Calculated properties

A surface Ir atom (bonded to 9 Ir, and to Ga of the adsorbate; level with the adsorbate-free surface's top heavy atom) beside intact adsorbed GaCl3 on clean Ir(111) surface (adsorbate coverage of 0.98 per nm²) was studied in r2SCAN on r2SCAN+rVV10 geometries (remark: at best metastable, as a reacted form is lower), where its ground-state QTAIM charge of Ir equals -0.30 e and its atoms-in-molecules (AIM) charge on Ir with the core vacancy present and its charge counted equals -0.45 e.